Simulation summary

SevenNet-0 (machine-learned potential) predicts that lithium substituting for palladium in GdPd2P2 (gadolinium palladium phosphide) in I4/mmm, tetragonal (1/10 substitution) has an energy of substitution of -0.32 eV. DFT-r2SCAN predicts that a (010)-oriented surface of CrTiZrN3 (chromium titanium zirconium nitride) in Imm2, orthorhombic (film thickness 4.4 Å) (remark: doubtful: it includes the strain energy of another functional's geometry) has a surface energy γ of 1.25 J m-2. PBE+D3(BJ) predicts that a neutral hafnium-site vacancy in HfTiTe4 (hafnium titanium telluride) in P-3m1, trigonal (24 atoms per supercell, pure elements as reference) has a defect formation energy of 4.24 eV. DFT-PBEsol gives a (110)-oriented surface of PbSn4Se5 (lead tin selenide) in I4/mmm, tetragonal (film thickness 6.0 Å) a theoretical lowest direct bandgap of 0.553 eV. PW91 gives the La-Al-Pt compound La2AlPt3 in R-3m, rhombohedral an electronic density of states near the Fermi level (within about 0.4 eV) of 0.627 states/eV per atom. DFT-r2SCAN predicts that a (110)-oriented surface of CsTlClI in P4mm, tetragonal (film thickness 13.7 Å) has an avg. NN distance r_NN of 3.164 Å, an extent of the slab's atomic coordinates along the surface normal of 10.45 Å and a shortest interatomic distance of 2.871 Å. HSE06@PBE predicts that a (001)-oriented surface of GeSiO4 in P2_1, monoclinic (film thickness 14.1 Å) has a theoretical lowest direct bandgap of 4.585 eV. EAM (force field) gives the Fe-Pt-Co-Ni compound Fe2Pt8Co5Ni in I-42m, tetragonal an average volume per atom of 12.8 A^3/atom. PBE+D3(BJ) gives WMoS3Se in P3m1, trigonal a lattice constant a of 3.183 Å and a unit-cell parameter c of 12.27 Å. DFT-PBEsol predicts that YNbO4 (yttrium niobate) in P2/c, monoclinic has a lowest q = 0 optical phonon frequency ν_opt (minus sign if imaginary) of 143.7 cm⁻¹, a direction-averaged optical dielectric constant of 4.987 and a n_avg (long-wavelength limit, mean over directions) of 2.233. rSCAN gives P substituting for Se (site 3 of 3) in In2Ga2Se3Te in P3m1 (16.7% P) a theoretical E_LUMO − E_HOMO of 0.000 eV. PW91 gives Ni2In-type MnNiGe an electronic density of states near the Fermi level (within about 0.4 eV) of 0.677 states/eV per atom, an electron spin polarization in an energy window around E_F of -17.03 % and a largest atomic spin magnetic moment of 2.868 μ_B. DFT-r2SCAN predicts that Sb substituting for Cd (site 1 of 4) in Cd6SSe5 in R3 (1 in 12) (remark: doubtful: the moment doesn't fit the electron count, so bands are partly filled on this k-mesh) has a net spin magnetic moment per cell of 0.555 μ_B and a largest atomic spin magnetic moment of 0.146 μ_B. PBE+D3(BJ) gives a sheet of Bi3SbTe6 in Pm (1 layer) an avg. NN distance r_NN of 3.056 Å, a thickness between the outermost atoms of 7.562 Å, a lattice constant a of 4.318 Å and a unit-cell edge length b of 7.497 Å. SevenNet-l3i5+D3(BJ) (machine-learned potential) predicts that In5GaSb6 (indium gallium antimonide) in Cm, monoclinic has a formation enthalpy of -0.04 eV/atom. PBE0@PBE predicts that a (110)-oriented surface of zinc-blende cadmium selenide (film thickness 12.9 Å) has an IP of 6.61 eV. As measured, CdSe (wurtzite, P63mc) has an ionisation energy of 6.62 eV ((110) face, photothreshold).